r2SCAN predicts that an O atom (bonded to 3 In and 1 Zn; 3.22 Å from the defect) at interstitial H (charge +1; as a hydroxyl; nearest metals Ga at 2.5 Å, Ga at 2.5 Å, In at 2.7 Å, In at 2.7 Å and In at 3.0 Å) in amorphous InGaZnO4 (cooled at 3 K/ps) (remark: not checked against measurements; a learned potential made the glass; without the cell's charged background, about 0.2 eV higher per unit of positive charge; with the core hole its sign may differ) has an initial-state O 1s core-level binding energy shift relative to the O average in the defect-free film of 0.50 eV and an O 1s binding energy shift without final-state effects, relative to the same atom in the absence of the defect of 0.05 eV.